Calculated properties

## GeTa3C3Sn (#38)
PBEsol results
remark: without LO-TO splitting
highest Γ-point phonon frequency: 641 1/cm

## Sc3CoIn2 (#123)
HISS results
DOS within ~0.2 eV of EF: 0.250 states/eV per atom
spin polarization near EF: 6.29 %
maximum atom-resolved spin moment: 1.823 μB

## Mg5Pt3 (#65)
r²SCAN+SOC results
DOS within ~0.2 eV of EF: 0.289 states/eV per atom

## PbMg3Zn2Se6 (#8)
r²SCAN results
directionally averaged hole effective mass (harmonic mean): 1.231 m_e
highest zone-center phonon frequency of the computed cell: 321.1 1/cm

## AgMg2GaO4 (#121), +1.12% shear strain between [001] and [100]
PET-OMAD-S (machine-learned potential) results
lowest q = 0 optical phonon frequency ν_opt (minus sign if imaginary): 79.86 1/cm

## SrTiPt2Ga (I-4m2), -0.5% biaxial strain in the (001) plane
PET-OMAD-S (machine-learned potential) results
lowest q = 0 optical phonon frequency ν_opt (minus sign if imaginary): 93.91 1/cm

## TiNiGe (Pnma), +2% uniaxial strain along [010], other dimensions held
LDA results
calculated E_gap: 0.0 eV

## Hg4SSeTe2 (P3m1)
PBEsol results
enthalpy of formation: -0.1 eV/atom

## Pt3VSe2Te6 (P3m1)
LDA results
calculated E_gap: 0.0 eV

## Pt2CuAl (#127), on the lattice of Pt2PdAl
mBEEF results
DOS within ~0.4 eV of EF: 0.383 states/eV per atom

## TiAu3 (#139)
r²SCAN results
a-axis lattice constant: 4.239 Å
cell parameter along the c axis: 7.551 Å
theoretical density: 15.63 g/cm^3
mean nearest-neighbor separation: 2.839 Å

## Ta4Ru3 (#191)
optB86b-vdW results
DOS within ~0.2 eV of EF: 1.502 states/eV per atom

## VFe3 (Pm-3m)
SCAN results
remark: doubtful
enthalpy of formation: 0.0 eV/atom

## La2Ti4Co3Ir (#38)
PET-OMat-S (machine-learned potential) results
enthalpy of formation: -0.4 eV/atom

## HfRh2Ga (#139)
PBEsol+SOC results
calculated E_gap: 0.0 eV

## ordered Sc0.5Ga0.25Al0.25N (#123), -2.4% biaxial strain in the (001) plane
PBEsol results
V/N: 10 Å³/atom

## Y2HfAs3 (#164)
PET-OMAD-S (machine-learned potential) results
bulk modulus: 96 GPa

## Ga2CrN3 (#12)
PBE0 results
net magnetization: 0.0 Bohr magnetons per atom

## CaNiLiGa (#160), on the lattice of SrNiLiGa
r²SCAN results
lowest q = 0 optical phonon frequency ν_opt (minus sign if imaginary): 110.8 1/cm

## Sc2HfCu (P4/mmm)
vdW-DF-cx results
V/N: 19 Å³/atom

## MgHg2Zn2O5 (R3m)
PBEsol results
V/N: 14 Å³/atom

## ordered Ga0.4Sc0.6N (#12)
r²SCAN results
remark: without LO-TO splitting
highest Γ-point phonon frequency: 686 1/cm

## In5SnSb3Te (#1), -1.2% uniaxial strain along [010]
PET-OMat-S (machine-learned potential) results
remark: without LO-TO splitting
highest Γ-point phonon frequency: 175 1/cm

## ordered SnS0.2Se0.8 (#139)
r²SCAN results
lowest q = 0 optical phonon frequency ν_opt (minus sign if imaginary): -90.11 1/cm